Calculated properties

With scalar-relativistic MP2, we obtain for the cobalt–tellurium neutral-atom pair in isolation (lowest electronic state found, relative to the separated-atom limit) (remark: not checked against measurements) an interaction potential at an internuclear distance of 1.4 Å of 23.42 eV, an interaction potential at an internuclear distance of 1.5 Å of 13.94 eV, an interaction potential at an internuclear distance of 1.6 Å of 8.040 eV and an interaction potential at an internuclear distance of 1.8 Å of 1.991 eV.
With r2SCAN, we obtain for an O atom (bonded to 1 In, 1 Ga and 1 Zn; 3.23 Å from the defect) at an O vacancy (charge 0; the missing O was bonded to 2 In and 2 Zn; nearest metals In at 1.7 Å, Zn at 1.9 Å, In at 2.1 Å, Zn at 2.1 Å and Ga at 3.4 Å) in amorphous InGaZnO4 with a low mass density of 5.24 g cm⁻³ (remark: not checked against measurements; a learned potential made the glass; with the core hole its sign may differ) a ΔEB(O 1s, initial state) with respect to the pristine-film O average of -0.39 eV and an O 1s binding energy shift in the initial-state approximation, relative to the same atom without the defect of -0.34 eV.
With HSE06, we obtain for the P interstitial in monoclinic hafnium oxide (μi = μi(pure element) for every species) (remark: a lower state may be missing; an unsure finite-size correction; not checked against measurements) a defect formation energy at the valence band maximum (q = +5) of -9.53 eV.
Calculations on wurtzite Ga0.75Sc0.25N with Y on 16.7% of the cation sites (stress-free, one quasi-random Ga28Sc12Y8N48 cell, single domain) with HSE06 (remark: not checked against measurements) yield an e33 of 2.23 C/m2, an e31 of -0.58 C/m2, an e15 of -0.26 C/m2 and a clamped-film piezoelectric coefficient e31,f of -2.00 C/m2.
Calculations on Si (Fd-3m) with Sb on 1.56% of the Si sites (7.7×10²⁰ cm⁻³) (periodic array of neutral dopants, at the undoped r2SCAN lattice, no spin-orbit coupling) with LAK on r2SCAN geometries (remark: the same calculation in HSE06 missed its lab check) yield a calculated doped-minus-undoped band gap difference using the host-like band edges of -0.022 eV.
With PBEsol ΔSCF on HSE06 geometries, we obtain for a Si atom (bonded to 4 O at 1.58 to 1.66 Å; 4.4 Å from the defect's centre; 2.4 Å into the amorphous SiO2 from the interface at the N face (000-1) of GaN) at interstitial H (charge -1; 4.0 Å into the amorphous SiO2 from the interface at the N face (000-1) of GaN) in a stack of GaN/SiO2 heterostructure formed on the polar surfaces of GaN (remark: atoms' shifts narrowly missed their lab check; one small model of the interface; atoms move off their sites; the frozen core made Si's shifts 12% too large in test molecules; not converged with the cell's size) a Si 2p core-level shift with respect to the mean binding energy in the interior of a-SiO2 without the defect of -1.28 eV and an initial-state term of the Si 2p XPS chemical shift, measured from the mean peak position within the amorphous SiO2 layer of the model without the defect of -0.98 eV.
Calculations on aqueous complex formation ([Mg(H2O)6]^2+ + SO4^2- = [Mg(SO4)(H2O)5] + H2O) (ligand, in any protonation state: sulfate) with PBE0-D3(BJ)/SMD//B3LYP-D4 with 12 explicit outer waters (remark: the same calculation in ωB97M-V/SMD missed its lab check; the method's mean absolute error on like measurements is 2.2 log units) yield a base-10 logarithm of the binding constant K at 25 °C of 4.1.
With LDA, we obtain for wurtzite GaN with 8.33% Ca and 8.33% Ti on the cation sublattice (fully relaxed, one Ga40Ca4Ti4N48 SQS, uniform switching through the layered hexagonal (P6_3/mmc) structure) (remark: not checked against measurements) a ferroelectric switching barrier of 333.7 meV per formula unit, an energy of the switched state relative to the initial state, with the dopant sites unchanged of 8.4 meV per formula unit and a half the switched polarization along c of 129.9 μC cm⁻².